{"compound": "orthorhombic Ti3N2O3", "space_group": "No. 63", "system": "neutral oxygen vacancy (3-fold site), 48-atom cell, from the pure elements", "method": "DFT (PBEsol)", "formation enthalpy [eV]": 4.95}
{"compound": "Cd2SSe", "space_group": "R3m", "system": "(11-20) surface, 4.2 Å film", "method": "DFT (PBEsol)", "electron affinity χ [eV]": 3.85}
{"compound": "LuScO2Br2", "space_group": "P4mm", "system": "Te substituting for Br (8-fold site), 1 in 8", "method": "SevenNet-l3i5+D3(BJ) (machine-learned potential)", "substitution energy [eV]": 2.19}
{"compound": "Zr2TiSi3O12", "space_group": "P2", "method": "PBEsol0", "calculated band-gap energy [eV]": 6.61}
{"compound": "AgAl6", "space_group": "C2/m", "system": "neutral Al-on-Ag antisite, 28-atom cell", "method": "AM05", "density of states N(E) averaged over approximately EF ± 0.4 eV [states/eV per atom]": 0.358}
{"compound": "Ga3Al2AsSb4", "space_group": "Imm2", "method": "PET-OMAD-S (machine-learned potential)", "Hill shear modulus [GPa]": 28.22, "Hill-averaged Young's modulus [GPa]": 71.68, "Poisson's ratio (Hill)": 0.270, "Vickers hardness HV from an empirical formula [GPa]": 4.261, "polycrystalline longitudinal elastic wave velocity vl [km/s]": 4.241, "transverse acoustic velocity vT in polycrystalline form [km/s]": 2.380}
{"compound": "monoclinic MoAg", "space_group": "No. 11", "method": "EAM (force field)", "remark": "doubtful", "min. optical phonon freq. at Γ (imag. as negative) [cm⁻¹]": 74.50}
{"compound": "orthorhombic TaNbW2Si8", "space_group": "No. 35", "system": "(010)-oriented surface, 12.0 Å film", "method": "DFT (PBEsol)", "WF [eV]": 4.35}
{"compound": "Be6Te5S", "space_group": "Cm", "method": "DFT (PBEsol)", "average volume per atom [Å^3/atom]": 20.6}
{"compound": "monoclinic Ni3In2Sb2", "space_group": "No. 12", "method": "PET-OMat-S (machine-learned potential)", "min. optical phonon freq. at Γ (imag. as negative) [cm⁻¹]": 85.91}
{"compound": "tetragonal Zn2C", "space_group": "No. 136", "system": "(001)-oriented surface, 6.6 Å film", "method": "DFT (PBEsol)", "surface energy σ [J m-2]": 1.39}
{"compound": "trigonal WMoS2Se2", "space_group": "No. 156", "system": "substitutional iodine impurity at the selenium site (next to 3 Mo), 1 in 8", "method": "vdW-DF-cx", "remark": "doubtful: it includes the strain energy of another functional's geometry", "substitution energy [eV]": 1.31}